A (001) film of MoCo2 (about 8 Å thick ({0001} on the underlying hexagonal axes), with Al for the outermost Co) was studied in DFT-HSE06, where its density of electronic states g(E) within roughly 0.2 eV on either side of the Fermi level equals 0.369 states/eV per atom, its spin polarization near the Fermi level equals -4.06 % and its maximum spin magnetic moment on a single atom equals 1.918 μB.
The (100) surface of KNi2Sb2P2 [Immm] (6.3 Å film) was studied in DFT-r2SCAN, where its density of electronic states g(E) within roughly 0.2 eV on either side of the Fermi level equals 0.572 states/eV per atom.
The (110) surface plane of Ti₄AgAl₅ [P4/mmm, #123] (8.0 Å film) was studied in vdW-DF3-opt1, where its density of electronic states g(E) within roughly 0.2 eV on either side of the Fermi level equals 0.905 states/eV per atom.
The (001) surface of HfTi4C2N3 [C2/m] (9.7 Å film) was studied in DFT-r2SCAN, where its density of electronic states g(E) within roughly 0.2 eV on either side of the Fermi level equals 0.354 states/eV per atom.